Simulation summary

compound  symmetry  case  functional  ¹⁴N A-tensor eigenvalue of smallest magnitude [MHz]  nitrogen-14 hyperfine interaction tensor eigenvalue with the middle absolute value [MHz]  principal ¹⁴N hyperfine coupling constant of largest magnitude [MHz]  core-polarization correction to the ¹⁴N Fermi-contact hyperfine coupling [MHz]
beta-silicon nitride  P63/m  Zn-for-Si substitution, charge 0, spin 1, about Cs symmetry, nucleus: N with 2 Si at 1.73 Å and 1 Zn at 1.99 Å, 3.05 Å from the atom with the most spin  HSE06  -5.22  -5.60  45.6  -16.9